At the r2SCAN level, rhombohedral Pb4SnS5 (space group R-3m) (applied [11-20]–[1-100] shear of +4.5%) shows a mean distance to the nearest neighbour of 2.925 Å, a shortest distance from Pb to its first shell of neighbours of 2.943 Å and a longest distance from Pb to its first shell of neighbours of 3.025 Å.

According to r2SCAN, tetragonal MoPt4 (space group I4/m) (+2.4% equibiaxial strain in (001), other strain components zero) has a mean distance to the nearest neighbour of 2.774 Å, a shortest distance from Mo to its first shell of neighbours of 2.786 Å and a longest distance from Mo to its first shell of neighbours of 2.864 Å.

At the r2SCAN level, austenite (elemental iron) (uniaxial strain ∥ [110]: -1.5%, transverse dimensions constant) shows a mean distance to the nearest neighbour of 2.540 Å and a longest distance from Fe to its first shell of neighbours of 2.579 Å.

According to r2SCAN, Ta4Ga3Al (space group Pmm2) (+1.5% uniaxial strain along [001], other dimensions held) has a mean distance to the nearest neighbour of 2.540 Å, a shortest distance from Ga to its first shell of neighbours of 2.431 Å and a longest distance from Ga to its first shell of neighbours of 2.971 Å.

According to PBEsol, tetragonal Co2Ni3 (space group I4/mmm) (at the lattice parameters of Rh2Ni3) has a mean distance to the nearest neighbour of 2.501 Å and a mean distance from the Co site to its 12 nearest neighbours of 2.544 Å.

At the PBEsol level, tetragonal SrSc2ZrO6 (space group P4/mmm) (at the lattice parameters of SrAl2ZrO6) shows a mean distance to the nearest neighbour of 1.984 Å and a mean distance from the Sc site to its 6 nearest neighbours of 1.866 Å.

At the r2SCAN level, YNi2B2C (space group I4/mmm) (+4.5% shear strain between [001] and [100]) shows a mean distance to the nearest neighbour of 1.849 Å, a shortest distance from Ni to its first shell of neighbours of 2.060 Å and a longest distance from Ni to its first shell of neighbours of 2.095 Å.

According to r2SCAN, delafossite PtCoO2 (applied [1-100]–[0001] shear of +2.25%) has a mean distance to the nearest neighbour of 1.919 Å, a shortest distance from O to its first shell of neighbours of 1.892 Å and a longest distance from O to its first shell of neighbours of 2.000 Å.